First-principles data

According to DFT-PBEsol, a (100) film of YSc2Sb3 (about 8 Å thick ({110} on the underlying cubic axes)) has a DOS within ~0.2 eV of EF of 0.318 states/eV per atom.